First-principles data

Ga/h-BN (one Ga atom, pristine unsupported monolayer) by RPBE on r²SCAN+rVV10 geometries (remark: not checked against measurements) -> through-sheet diffusion barrier from where the atom lands 6.78 eV